r²SCAN run on Cs₃PO₄ (No. 121) finished: calculated least direct gap = 4.09 eV
r2SCAN+rVV10 run on MgMn4Ni5 (Cmmm) finished: largest atomic moment = 3.55 μB, magnetisation = 0.06 T, size of the spin polarisation at Fermi level = 51 %, lead of parallel spins over the best other order = -198 meV per magnetic atom
r2SCAN+U run on MnOsF₆ (No. 148) finished: density = 5.52 g/cm³
r2SCAN+U run on Rb₃NiF₆ (No. 87) finished: formation energy = -2.62 eV/atom
r2SCAN+rVV10 run on Ag₂TiCl₆ (No. 148) finished: magnetic moment = 0.00 μB/atom
HSE run on Na₂LiPS₄ (No. 121) finished: volume = 20.0 Å³/atom
r2SCAN+rVV10 run on CrWSi4N8 (P-6m2) finished: formation energy = -1.09 eV/atom
GGA-PBE run on GdZnIn (No. 186) finished: bulk modulus = 61 GPa
GGA-PBE run on ZrTiF₆ (No. 225) finished: density = 3.02 g/cm³, energy above competing phases = 24 meV/atom, cohesive energy = 5.71 eV/atom, states at Fermi level = 0.94 per eV per atom
r2SCAN+rVV10 run on SO₃ (No. 33) finished: magnetic moment = 0.00 μB/atom
r²SCAN run on CrBN₂ (No. 166) finished: largest atomic moment = 2.46 μB, magnetisation = 0.00 T, lead of parallel spins over the best other order = -48.4 meV per magnetic atom
r²SCAN run on Na3SrBiO5 (P-1) finished: volume = 14.3 Å³/atom
GGA-PBE run on ZrOsSi (No. 62) finished: magnetic moment = 0.00 μB/atom
r²SCAN run on KBaBi₆ (No. 225) finished: volume = 33.1 Å³/atom
r2SCAN+rVV10 run on Na₃InCl₆ (No. 163) finished: calculated band gap = 4.54 eV
vdW-DF-cx run on RaPbBr₄ (No. 166) finished: volume = 35.8 Å³/atom